[ωB97M-V//ωB97X-D3(BJ)] gaseous Ta(OMe)4, name: tetramethoxotantalum: Ta 5d AO contribution to the excess-electron MO (optimized anion) = 62 %, Ta 6s AO contribution to the excess-electron MO (optimized anion) = 34 %, rms radius of the added electron's orbital at the anion equilibrium geometry = 1.8 Å